First-principles data

PBEsol on r2SCAN+rVV10 geometries gives a free-standing (111) film of 5 cation layers cut from polar orthorhombic (Pca21) Hf0.5Zr0.5O2 (polar axis c, Hf and Zr in alternate planes, at +1.5% biaxial strain, bare) (remark: not checked against measurements) an energy of the corresponding bulk at the same strain with respect to unstrained monoclinic (P21/c) bulk of 73.9 meV per cation and a vacuum level offset ΔE$_{vac}$ (positive polar face minus negative polar face) of -1.16 eV.

r2SCAN on r2SCAN+rVV10 geometries gives a free-standing (111) film of 5 cation layers cut from rhombohedral (R3) HfO2 (indexed on a 5.1 × 5.1 × 5.1 Å cell, at +1.5% biaxial strain, bare, faces named by its polarization as cut) (remark: not checked against measurements) an energy of the corresponding bulk at the same strain with respect to unstrained monoclinic (P21/c) bulk of 215.0 meV per cation.

PBEsol on r2SCAN+rVV10 geometries gives a free-standing (110) slab of tetragonal (P42/nmc) ZrO$_{2}$ with 6 cation layers (indexed on a 3.6 × 3.6 × 5.2 Å cell, at +1.5% biaxial strain, bare, held to its symmetry) (remark: not checked against measurements) an energy of the corresponding bulk at the same strain with respect to unstrained monoclinic (P21/c) bulk of 105.2 meV per cation.